Simulation summary

| Crystal | Space group | Case | Functional | Remark | Quadrupole coupling eQVzz/h of ³⁵Cl [MHz] |
|---|---|---|---|---|---|
| monoclinic zirconia | P2_1/c | Cl_{O}–Nb_{Zr} center, charge +1, spin 1/2, on the O site with 3 Zr at a mean 2.09 Å, about C1 symmetry, nucleus: Cl with 1 Nb at 2.37 Å, 2 Zr at 2.45 to 2.62 Å and 3 O at 2.63 to 2.70 Å, part of the defect, 2.37 Å from the atom with the most spin | r2SCAN on HSE06 geometries | the sign means little, as η is near 1 | -12.5 |